First-principles data

We ran SevenNet-0 (machine-learned potential) on hexagonal Zr₄InC₂S [P-6m2, #187] and found that its lowest optical phonon frequency at Γ (imaginary shown as negative) is 55.35 cm⁻¹.